First-principles data

AlGeTa6 (No. 200) by r2SCAN => Fermi-level density of states 1.33 per eV per atom
ScIr2Ga (P4/mmm) by r2SCAN => Fermi-level density of states 0.34 per eV per atom